Computed values

Compound  Symmetry  Functional  Volume [Å³ per atom]
RuRhCo6  Pmm2, #25  PET-OMat-S (machine-learned potential)  11.8